Calculated properties

Task: estimate the one-shot HSE06 on r2SCAN+rVV10 orbitals and geometries result for a free-standing (010) film of 7 cation layers cut from θ (C2/m) Al2O3 (indexed on a 11.8 × 2.9 × 5.6 Å cell, bare) (remark: not checked against measurements).
Answer: surface energy γ (mean of both faces) 1.73 J m-2 and relative energy vs. bulk α (corundum, R-3c) structure 540.0 meV per cation

Q: What does harmonic transition-state theory on RPBE//rev-vdW-DF2 give for the reaction HCOOH* → HCOO* + H* on Rh(111) precovered with 1.9 acac per nm² (1.57 nm² cell, acac: acetylacetonate) (remark: any barrier to entering the layer is left out)?
A: The log10 of the reactive sticking probability at 300 °C, assuming no blocking by the layer is -6.8.

Q: What does HSE06 hybrid DFT give for the Si<sub>Hf</sub>–Sr<sub>Hf</sub> center in HfO<sub>2</sub> (Pca2<sub>1</sub>) (minimum-energy configuration at every charge state) (remark: not checked against measurements)?
A: The algebraically smallest eigenvalue of P<sub>ij</sub>, the elastic dipole tensor, in the -2 charge state with E<sub>F</sub> at the valence-band edge (positive if the crystal expands) is -0.3 eV, the second-largest principal value of the elastic dipole tensor P<sub>ij</sub> at q = -2 with the Fermi level at the valence band edge (positive sign for expansion) is 19.4 eV and the largest principal elastic dipole component, q = -2, Fermi level referenced to and set at the VBM (positive sign for lattice dilation) is 26.9 eV.

Task: estimate the r2SCAN + Kubo-Greenwood on PBEsol geometries result for a random distribution of Ga on the Ru sublattice of Ru (P6<sub>3</sub>/mmc) (mean over directions with stationary atoms, 12.0 defects for every 100 sites of the host lattice).
Answer: residual (zero-temperature) resistivity 74.1 μΩ cm and specific residual resistivity of the defects ρ<sub>0</sub>/c 6.2 μΩ cm per % of sites

Task: estimate the PBE0-D3(BJ) on r2SCAN+rVV10 geometries result for one HCl molecule in GeSe<sub>2</sub> glass (in the limiting constriction of one cell, whose centre lies 1.99 Å from the nearest atom of the undistorted network, shortest contact 2.02 Å for H···Se) (remark: not checked against measurements; a learned potential made the glass; a lower path may be missing).
Answer: E<sub>TS</sub> − E<sub>gas</sub> for permeation (TS: highest point of the easiest path through the glass, gas: free-gas reference state) 0.50 eV and migration energy E<sub>m</sub> (deepest site to the peak of the lowest-barrier path across the glass) 0.88 eV

Task: estimate the r2SCAN on HSE06 geometries result for the F<sub>O</sub>–N<sub>O</sub> center in ZrSiO<sub>4</sub> (I4<sub>1</sub>/amd) (charge -1, spin 1/2, about Cs symmetry, nucleus: N with 1 Si at 1.63 Å and 2 Zr at 2.06 to 2.15 Å, part of the defect, 4.63 Å from the atom with the most spin) (remark: this charge is never the stable one).
Answer: ¹⁴N quadrupole coupling constant e²qQ/h 0.60 MHz and Voronoi spin population of the atom 0.000 electrons

Task: estimate the PBEsol on r2SCAN geometries result for vacancy-mediated migration of Ag in MoC (P-6m2) (on the Mo sublattice, in a pair with one Mo vacancy) (remark: not checked against measurements).
Answer: solute–vacancy binding enthalpy at 0 K (positive when the pair is bound) 0.93 eV

Task: estimate the r2SCAN+rVV10 result for the band of the Si-Cl stretch of Cl bonded to Si (one mode per cell) at the reacting site before the step Cl* + H* → HCl(g) (at neighbouring atoms of two dimers in one row (Si-Cl and Si-H)) on otherwise clean Si0.25Ge0.75(001)-2×1 (2.5 nm² cell) (remark: not checked against measurements).
Answer: IR band intensity per simulation cell (electric field along the surface normal) 25 km/mol

Task: estimate the RPBE result for model 2 of the a-HfO<sub>2</sub>/a-SiO<sub>2</sub> interface with a nearby oxygen vacancy (1.8 Å into the amorphous HfO2 from interface 1, total charge 0, reaction: among the atoms of the O vacancy + H2, a step that breaks Hf-O, Hf-O, Hf-H, Hf-H, Hf-O and Hf-O and forms Hf-H, Hf-H, Hf-O and Hf-H) (remark: one path at one site in one model; a more direct path may be much lower; not checked against measurements).
Answer: transition-state energy, E<sub>TS</sub>, with the bare neutral site and H<sub>2</sub> in the gas phase as the energy zero -0.03 eV

Task: estimate the r2SCAN+rVV10//rev-vdW-DF2 result for the reaction Al(Me-amd)(CH3)* → Al(CH3)* + Me-amd* on Al/Ru-terminated RuAl(110) (Me-amd: N,N'-dimethylacetamidinate) (remark: the same calculation in rev-vdW-DF2 missed its lab check; the slab's lower magnetic state isn't used).
Answer: E<sub>a</sub> from the adsorbed reactant 0.23 eV

Task: estimate the DFT (PBEsol) result for the band of the bend of CH bonded to two C and two Mo (mixed with the skeletal bend at CH bonded to two C and two Mo; bend of CH bonded to two C and Mo; the 5th highest in wavenumber of 5 such; one mode per cell) at the reacting site after the step C5H5* → C5H4* + H* (earlier: Cp is adsorbed alone) on clean Mo(110) surface (computational cell 1.1 nm² in area) (remark: not checked against measurements; the product may have lower forms).
Answer: IR band intensity per simulation cell (electric field along the surface normal) 2.4 km/mol

Q: What does HSE06 on r2SCAN geometries give for a Ga atom (neighbours O at 1.83, 1.86, 1.87 and 1.90 Å; nearest metal In at 3.12 Å; 5.82 Å from the defect) at an O vacancy holding one H (charge 0; as H on metal; the missing O was bonded to 1 In and 2 Ga; nearest metals Ga at 1.8 Å, In at 2.1 Å, Ga at 2.8 Å, In at 3.5 Å and Ga at 3.7 Å) in a-InGaO (In:Ga = 1:1) (remark: a learned potential made the glass; it may ionize in a larger cell; this form is never the stable one in HSE06)?
A: The s-like net spin within the atom's PAW radius is 0.005 electrons, the atomic p spin population (PAW sphere) is 0.003 electrons and the d-orbital spin population in the atom's PAW sphere is 0.000 electrons.

Q: What does r2SCAN meta-GGA give for Sn-doped GaAs (F-43m, 6.25% of As sites substituted, 1.4×10²¹ cm⁻³) (periodic dopants in charge state q = 0, undoped lattice parameters from r2SCAN, w/o SOC) (remark: not checked against measurements)?
A: The E<sub>VBM</sub> − E<sub>F</sub> is 0.288 eV and the E<sub>C</sub> − E<sub>F</sub> is 1.040 eV.

Q: What does PBEsol on r2SCAN+rVV10 geometries give for a shorted capacitor of wurtzite Al0.75Y0.25N (0001) between W(110) electrodes (8 cation planes thick, ordered alloy with zigzag chains of the rarer cation, bcc W strained to fit the film, single domain) (remark: not checked against measurements; the electrode is strained by up to 5.4%; an interface reacted)?
A: The out-of-plane electric field in the film (negative when opposite to the polarization) is 4.3 MV/cm.

Task: estimate the ωB97M-V/SMD//B3LYP-D4 result for H<sub>3</sub>PO<sub>4</sub>-induced cleavage of the Sn-O bond in the Sn(OH)<sub>3</sub>-OIn(OH)<sub>2</sub>(H<sub>2</sub>O) cluster model of an In, Ga, Zn or Sn oxide (e.g. IGZO or ITO), in aqueous solution (explicit solvation by 3 further H2O, 1 mol dm⁻³ etchant, mechanism in which the metal first coordinates the new ligand) (remark: this method missed its lab check; includes the metal's uptake of water; the metal may hold too few waters; forms with a further bridge, which can be much lower, were left out).
Answer: relative Gibbs energy of TS1 (Sn-O formation, 25 °C, separated reactants taken as zero) -88.2 kJ mol⁻¹, free energy of intermediate 1 (bond not yet cleaved, new ligand other than water bound to the metal) at 25 °C with respect to the separated reactants -145.8 kJ mol⁻¹, ΔG of the second intermediate vs. separated reactants (bond intact, new ligand other than H2O on the metal, 25 °C) -106.0 kJ mol⁻¹, TS3 free energy vs. free reactants (Sn-O bond rupture, 25 °C) -91.8 kJ mol⁻¹ and G<sub>rel</sub> of the product complex (25 °C, reference: infinitely separated reactants) -105.6 kJ mol⁻¹

Task: estimate the r2SCAN+rVV10//rev-vdW-DF2 result for the CH<sub>2</sub>CO/Ir(100) adsorption system (remark: the same calculation in rev-vdW-DF2 missed its lab check).
Answer: adsorption energy (negative values indicate binding) -2.75 eV and E<sub>f</sub> [CH<sub>4</sub>(g)/H<sub>2</sub>O(g)/H<sub>2</sub>(g) reference] 1.54 eV